Simulation summary

## Zn<sub>0.65</sub>Sn<sub>0.22</sub>Al<sub>0.13</sub>O<sub>1.29</sub> glass
r2SCAN results
remark: a learned potential made the glass
static dielectric constant: 13.487

## Zr<sub>0.43</sub>Ti<sub>0.29</sub>Hf<sub>0.15</sub>Al<sub>0.13</sub>O<sub>1.94</sub> glass
r2SCAN results
remark: a learned potential made the glass
static dielectric constant: 23.907

## Si<sub>0.64</sub>B<sub>0.36</sub>O<sub>1.82</sub> glass
r2SCAN results
remark: a learned potential made the glass
static dielectric constant: 3.577

## La<sub>0.76</sub>Zr<sub>0.24</sub>O<sub>1.62</sub> glass
r2SCAN results
remark: a learned potential made the glass
static dielectric constant: 26.037

## amorphous Si74B26 oxynitride with 68% N
r2SCAN results
remark: a learned potential made the glass
static dielectric constant: 6.591

## Al<sub>0.8</sub>P<sub>0.2</sub>O<sub>1.7</sub> glass
r2SCAN results
remark: a learned potential made the glass
static dielectric constant: 6.372

## Hf<sub>0.47</sub>Ta<sub>0.33</sub>Si<sub>0.2</sub>O<sub>2.17</sub> glass
r2SCAN results
remark: a learned potential made the glass
static dielectric constant: 13.996

## Zr<sub>0.78</sub>Si<sub>0.22</sub>O<sub>x</sub> glass
r2SCAN results
remark: a learned potential made the glass
static dielectric constant: 19.590